First-principles data

Compound; Space group; Theory; Result
Rb3PdO2; Pnnm; r2SCAN+rVV10; "m_e*[100] 11 m_0; electron effective mass m_e* along the c direction 18 m_0"
C₇H₁₄O₂Cl₂; P1; r2SCAN+rVV10; "effective mass of electrons at an angle of 8° to the crystallographic a axis 0.49 m_0; electron effective mass m* along a direction tilted 14° from the reciprocal axis b* 2.6 m_0; electron effective mass at 8° from c* 4.1 m_0"
EuHI; P4/nmm; r2SCAN+rVV10; "electron eff. mass (ab plane) 0.47 m_0; electron effective mass m_e* along the c direction 1.8 m_0"
Na₃CuO₃ (sodium copper oxide); P4₂/mnm; r²SCAN; electron eff. mass (ab plane) 4.7 m_0
Tl3Ce2YSe6; C2/m; r2SCAN+rVV10; "effective mass of conduction electrons along a direction inclined 4° to the reciprocal lattice vector a* 11 m_0; electron effective mass along the b axis 14 m_0; m_e* at 4° from c 15 m_0"
CoSi(BO3)2; R-3; r2SCAN+U; "electron eff. mass (ab plane) 20 m_0; electron effective mass m_e* along the c direction 48 m_0"
La₃Y₁₃O₂₄ (lanthanum yttrium oxide); P1; r²SCAN; "effective mass of electrons at an angle of 16° to the crystallographic a axis 0.63 m_0; electron effective mass at 22° from [110] 0.65 m_0; electron effective mass at 12° from c* 0.67 m_0"
Pb2(AsF6)(HF2)F2; P-1; r2SCAN+rVV10; "electron effective mass at 10° from [11̄0] 1.6 m_0; electron effective mass at 12° from [110] 2.3 m_0; m_e* (⊥ ab) 20 m_0"
Pb₂ScSbO₆ (lead scandium antimonate); C2/c; r²SCAN; "conduction-band effective mass along the [101̄] axis 0.26 m_0; electron effective mass along the b axis 0.47 m_0; conduction-band effective mass along the [101] axis 0.52 m_0"
FrCrBr₃ (francium chromium bromide); C2/m; r2SCAN+U+rVV10; "m_e*[100] 1.9 m_0; electron effective mass along the b axis 2.3 m_0"
CuAlF₅ (copper aluminum fluoride); Immm; r²SCAN; "electron effective mass m_e* along the c direction 9.9 m_0; electron effective mass along the b axis 13 m_0; m_e*[100] 30 m_0"
α-Y₂NCl₃; -; r²SCAN; "m_e*[100] 0.95 m_0; electron effective mass m_e* along the c direction 1.1 m_0; electron effective mass along the b axis 2.5 m_0"
CrP₄O₁₂; C2/c; r2SCAN+U; "m_e* at 5° from c 6.7 m_0; electron effective mass along the b axis 34 m_0"
Cs₂DyLuS₄ (cesium dysprosium lutetium sulfide); P3̄m1; r2SCAN+rVV10; "electron eff. mass (ab plane) 0.45 m_0; electron effective mass m_e* along the c direction 0.58 m_0"
Li₅PuSe₄ (lithium plutonium selenide); Immm; r²SCAN; "electron effective mass along the b axis 3.9 m_0; m_e*[100] 10 m_0"
C₆H₂CdN₂O₄; P2₁/c; r2SCAN+rVV10; electron effective mass along the b axis 1.5 m_0